Compound  Case  Method  Remark  Result
GaN in the flat-layer P6_3/mmc-type hexagonal structure (planarity imposed), with Mg on 25% and W on 8.33% of cation sites  zero stress, one Ga32Mg12W4N48 special quasirandom structure (SQS)  r²SCAN+rVV10  -  mean net Bader charge of Ga 1.68 e; mean net Bader charge of W 2.51 e; mean net Bader charge of Mg 1.71 e; mean net Bader charge of N -1.76 e
a-InGaZnO (In:Ga:Zn = 3:2:1)  O atom (bonded to 1 In, 1 Ga and 1 Zn; to 2 In and 1 Ga without the defect; 3.66 Å from the defect) at interstitial H (charge -1; as a hydroxyl; nearest metals Ga at 2.3 Å, Ga at 2.6 Å, Zn at 2.6 Å, Ga at 2.7 Å and In at 2.9 Å)  HSE06 on r²SCAN geometries  such values missed their lab check; a learned potential made the glass; it may ionize in a larger cell; metals trap two of the electrons, and in HSE06 such forms are almost never as stable as charge +1  electric quadrupole coupling constant C_Q of the O-17 nucleus 4.00 MHz
reaction (CH3)2NNH2* → N(CH3)2* + NH2* on Ru(0001) precovered with 1.3 cod per nm²  1.59 nm² cell, cod: 1,5-cyclooctadiene  rev-vdW-DF2  this method missed its lab check on clean surfaces' barriers  activation barrier relative to the adsorbed reactant 0.28 eV
elementary step SiH(CH3)3* → SiH(CH3)2* + CH3* on Ir(111) in the presence of 7.8 preadsorbed CH3 per nm²  periodic surface cell of 1.03 square nanometres  RPBE//rev-vdW-DF2  only an estimate, as no saddle converged; the reactant is unbound in this method, so this means little  activation barrier relative to the adsorbed reactant 3.69 eV